Computed values

crystal	system	theory	remark	length of the new Ge-H bond in the product [Å]
Si0.5Ge0.5(100)-(2×1), with one F on each dimer atom	etch step (*Ge)2(*SiF)GeF + H(g) → (*Ge)(*SiF)GeHF + *Ge• (H• breaking the Ge-Ge back bond), 1.22 nm² cell	r²SCAN+rVV10	its electronic state is in doubt; one random arrangement of the alloy	1.54